Calculated properties

crystal & symmetry & case & method & remark & result \\
\hline
Mg$_{2}$SbCl & R3m & - & DFT (PBEsol) & doubtful & static ε$_{r}$ 56 \\
Sc$_{7}$GaN$_{8}$ & Cmmm & - & DFT-LDA & - & formation energy per atom -2.1 eV per atom \\
Ti$_{2}$W$_{5}$ & Fmmm & - & r2SCAN meta-GGA & - & near-Fermi-level density of states (DOS, window half-width ≈ 0.2 eV) 0.782 states/eV per atom \\
WB$_{4}$ & Immm & -0.75% biaxial strain in the (001) plane & rev-vdW-DF2 & - & near-Fermi-level density of states (DOS, window half-width ≈ 0.2 eV) 0.086 states/eV per atom \\
GaAlP$_{2}$ & Pmn2$_{1}$ & -1.5% biaxial strain in the (001) plane & GFN1-xTB (tight binding) & - & average volume per atom 22 Å3/atom \\
Hg2MgZn3Se6 & P1 & P1 order with 43% unlike pairs & DFT (PBEsol) & - & formation energy per atom -0.6 eV per atom \\
CaLiSi & P4/nmm & - & r2SCAN meta-GGA & - & near-Fermi-level density of states (DOS, window half-width ≈ 0.2 eV) 0.434 states/eV per atom \\
Pb$_{5}$C$_{4}$Ge & R3m & - & MACE-MPA-0 (machine-learned potential) & - & lowest zone-centre optic mode frequency (negative when imaginary) 22.63 1/cm \\